{"formula": "Cl GB diffusion in fcc Cu (along the Σ7 (321)[1̄11] symmetric tilt GB)", "xc": "RPBE", "remark": "the same calculation in r2SCAN missed its lab check", "energy of the substitutional Cl above the most stable state of Cl there [eV]": 0.08, "energy of the pair of substitutional Cl and a vacancy on Cu sites above the most stable state of Cl there [eV]": 0.00, "energy of the Cl interstitial or interstitialcy above the most stable state of Cl there [eV]": 0.46}
{"formula": "Cl diffusion along the Σ3 (112)[1-10] symmetric tilt grain boundary in fcc Ir", "xc": "RPBE", "remark": "the same calculation in r2SCAN missed its lab check", "energy of the substitutional Cl above the most stable state of Cl there [eV]": 0.00, "energy of the pair of substitutional Cl and a vacancy on Ir sites above the most stable state of Cl there [eV]": 0.52, "energy of the Cl interstitial or interstitialcy above the most stable state of Cl there [eV]": 1.95}
{"formula": "Cl interface diffusion at the Cu(111) ∥ β-Si₃N₄(0001) CSL interface", "case": "periodic interface cell with 9:1 surface cells, 0° between the lattices, Si₃N₄ strain -0.3% × -0.3%", "xc": "RPBE", "remark": "the same calculation in r2SCAN missed its lab check; an idealized interface", "energy of the substitutional Cl above the most stable state of Cl there [eV]": 0.12, "energy of the pair of substitutional Cl and a vacancy on Cu sites above the most stable state of Cl there [eV]": 0.00, "energy of the Cl interstitial or interstitialcy above the most stable state of Cl there [eV]": 0.37}
{"formula": "Cl transport along the (112̄2)/[11̄00] symmetric tilt grain boundary in hexagonal close-packed Ru", "xc": "PBEsol", "remark": "the same calculation in r2SCAN missed its lab check", "energy of the substitutional Cl above the most stable state of Cl there [eV]": 0.00, "energy of the pair of substitutional Cl and a vacancy on Ru sites above the most stable state of Cl there [eV]": 1.32, "energy of the Cl interstitial or interstitialcy above the most stable state of Cl there [eV]": 1.41}